First-principles data

We ran DFT (PBE) on zircon-type BTaO4 (110) (4.4 Å film) (remark: doubtful: it includes the strain energy of another functional's geometry) and found that its specific surface energy is 1.39 J/m².
When CsCl-type iron rhodium (110) (4.3 Å film) is calculated with PET-OMat-S (machine-learned potential), the specific surface energy is 1.85 J/m².
When the (11-20) surface of GaAlN2 (P3m1) (9.4 Å film) is calculated with PBE+D3(BJ) (remark: doubtful: it includes the strain energy of another functional's geometry), the specific surface energy is 2.37 J/m².
When the (11-20) surface of InGaAl3As5 (R3m) (4.1 Å film) is calculated with DFT (PBE), the specific surface energy is 0.47 J/m².
We ran PW91 on WMo2Si6 (010) (Immm) (7.8 Å film) (remark: doubtful: it includes the strain energy of another functional's geometry) and found that its specific surface energy is 2.29 J/m².
When RuCoAl4 (11-20) (R-3m) (4.0 Å film) is calculated with SevenNet-l3i5 (machine-learned potential), the specific surface energy is 1.34 J/m².
When CuBiOTe (100) (P4/nmm) (8.1 Å film) is calculated with MACE-MPA-0 (machine-learned potential), the specific surface energy is 0.26 J/m².
We ran PET-MAD-S 1.6 (machine-learned potential) on CdSnPAs (11-20) (R3m) (6.4 Å film) and found that its specific surface energy is 0.64 J/m².